Calculated properties

V$_{2}$NiBiO$_{8}$ in P$\bar{3}$m1 by r2SCAN+U -> bismuth electric field gradient (V$_{zz}$) -24.6 ×10²¹ V/m², (V$_{xx}$ − V$_{yy}$)/V$_{zz}$ at the Bi site 0.00, Bi NQCC (absolute value) 251 MHz, highest-frequency Bi NQR line 41.9 MHz, nickel electric field gradient (V$_{zz}$) 1.43 ×10²¹ V/m², (V$_{xx}$ − V$_{yy}$)/V$_{zz}$ at the Ni site 0.00
Sr$_{6}$Sb$_{2}$AsP in P2$_{1}$/c by r2SCAN+rVV10 -> antimony electric field gradient (V$_{zz}$) -5.19 ×10²¹ V/m², (V$_{xx}$ − V$_{yy}$)/V$_{zz}$ at the Sb site 0.38, Sb NQCC (absolute value) 68.2 MHz, highest-frequency Sb NQR line 19.9 MHz, arsenic electric field gradient (V$_{zz}$) 4.63 ×10²¹ V/m², (V$_{xx}$ − V$_{yy}$)/V$_{zz}$ at the As site 0.82
Sn$_{6}$InBa in Amm2 by r2SCAN meta-GGA -> barium electric field gradient (V$_{zz}$) -2.69 ×10²¹ V/m², (V$_{xx}$ − V$_{yy}$)/V$_{zz}$ at the Ba site 0.27, Ba NQCC (absolute value) 15.4 MHz, highest-frequency Ba NQR line 7.77 MHz, indium electric field gradient (V$_{zz}$) -4.44 ×10²¹ V/m², (V$_{xx}$ − V$_{yy}$)/V$_{zz}$ at the In site 0.69
Rb$_{2}$CsF$_{3}$ in Immm by r2SCAN meta-GGA -> cesium electric field gradient (V$_{zz}$) 4.24 ×10²¹ V/m², (V$_{xx}$ − V$_{yy}$)/V$_{zz}$ at the Cs site 0.53, Cs NQCC (absolute value) 0.352 MHz, highest-frequency Cs NQR line 0.073 MHz, rubidium electric field gradient (V$_{zz}$) -1.41 ×10²¹ V/m², (V$_{xx}$ − V$_{yy}$)/V$_{zz}$ at the Rb site 0.88
YNi4B2 in P42/mnm by r2SCAN meta-GGA -> boron electric field gradient (V$_{zz}$) 0.45 ×10²¹ V/m², (V$_{xx}$ − V$_{yy}$)/V$_{zz}$ at the B site 0.62, B NQCC (absolute value) 0.443 MHz, highest-frequency B NQR line 0.235 MHz
CeLiO$_{2}$ in P2$_{1}$/c by r2SCAN+U -> lithium electric field gradient (V$_{zz}$) -0.106 ×10²¹ V/m², (V$_{xx}$ − V$_{yy}$)/V$_{zz}$ at the Li site 0.89, Li NQCC (absolute value) 0.103 MHz, highest-frequency Li NQR line 0.058 MHz
CrBAsO in Pmc2$_{1}$ by r2SCAN meta-GGA -> oxygen electric field gradient (V$_{zz}$) -7.91 ×10²¹ V/m², (V$_{xx}$ − V$_{yy}$)/V$_{zz}$ at the O site 1, O NQCC (absolute value) 4.90 MHz, highest-frequency O NQR line 1.30 MHz
Cs2SnAs in Pbcm by r2SCAN+rVV10 -> tin electric field gradient (V$_{zz}$) 11.6 ×10²¹ V/m², (V$_{xx}$ − V$_{yy}$)/V$_{zz}$ at the Sn site 0.45, arsenic electric field gradient (V$_{zz}$) -19.6 ×10²¹ V/m², (V$_{xx}$ − V$_{yy}$)/V$_{zz}$ at the As site 0.12, As NQCC (absolute value) 147 MHz, highest-frequency As NQR line 73.8 MHz
Al$_{3}$Ag$_{2}$Ba in C2/m by r2SCAN meta-GGA -> barium electric field gradient (V$_{zz}$) -4.46 ×10²¹ V/m², (V$_{xx}$ − V$_{yy}$)/V$_{zz}$ at the Ba site 0.43, Ba NQCC (absolute value) 25.4 MHz, highest-frequency Ba NQR line 13.1 MHz
Al$_{2}$Zn$_{2}$Ag in R$\bar{3}$m by r2SCAN meta-GGA -> silver electric field gradient (V$_{zz}$) 3.22 ×10²¹ V/m², (V$_{xx}$ − V$_{yy}$)/V$_{zz}$ at the Ag site 0.00, zinc electric field gradient (V$_{zz}$) -2.51 ×10²¹ V/m², (V$_{xx}$ − V$_{yy}$)/V$_{zz}$ at the Zn site 0.00, Zn NQCC (absolute value) 7.42 MHz, highest-frequency Zn NQR line 2.23 MHz
AlFrBr$_{4}$ in Pnma by r2SCAN+rVV10 -> francium electric field gradient (V$_{zz}$) -7.33 ×10²¹ V/m², (V$_{xx}$ − V$_{yy}$)/V$_{zz}$ at the Fr site 0.26, aluminum electric field gradient (V$_{zz}$) -0.35 ×10²¹ V/m², (V$_{xx}$ − V$_{yy}$)/V$_{zz}$ at the Al site 0.59, Al NQCC (absolute value) 1.25 MHz, highest-frequency Al NQR line 0.353 MHz
Zn$_{4}$MgSr$_{2}$Ge$_{3}$ in P$\bar{4}$m2 by r2SCAN meta-GGA -> strontium electric field gradient (V$_{zz}$) -3.11 ×10²¹ V/m², (V$_{xx}$ − V$_{yy}$)/V$_{zz}$ at the Sr site 0.86, Sr NQCC (absolute value) 22.9 MHz, highest-frequency Sr NQR line 3.58 MHz, magnesium electric field gradient (V$_{zz}$) -1.84 ×10²¹ V/m², (V$_{xx}$ − V$_{yy}$)/V$_{zz}$ at the Mg site 0.00
Ru$_{3}$FeO$_{6}$ in Cmmm by r2SCAN+U -> iron electric field gradient (V$_{zz}$) 14.6 ×10²¹ V/m², (V$_{xx}$ − V$_{yy}$)/V$_{zz}$ at the Fe site 0.99
AmLa$_{6}$O$_{12}$ in R$\bar{3}$ by r2SCAN meta-GGA -> lanthanum electric field gradient (V$_{zz}$) -17.5 ×10²¹ V/m², (V$_{xx}$ − V$_{yy}$)/V$_{zz}$ at the La site 0.62, La NQCC (absolute value) 87.3 MHz, highest-frequency La NQR line 18.0 MHz
Pt$_{2}$Ba in P6/mmm by r2SCAN meta-GGA -> barium electric field gradient (V$_{zz}$) -12.7 ×10²¹ V/m², (V$_{xx}$ − V$_{yy}$)/V$_{zz}$ at the Ba site 0.00, Ba NQCC (absolute value) 72.8 MHz, highest-frequency Ba NQR line 36.4 MHz
Zr$_{3}$Hf$_{3}$GeSb$_{2}$ in P$\bar{6}$2m by r2SCAN meta-GGA -> hafnium electric field gradient (V$_{zz}$) -13.6 ×10²¹ V/m², (V$_{xx}$ − V$_{yy}$)/V$_{zz}$ at the Hf site 0.95, Hf NQCC (absolute value) 1105 MHz, highest-frequency Hf NQR line 214 MHz, zirconium electric field gradient (V$_{zz}$) 0.91 ×10²¹ V/m², (V$_{xx}$ − V$_{yy}$)/V$_{zz}$ at the Zr site 0.07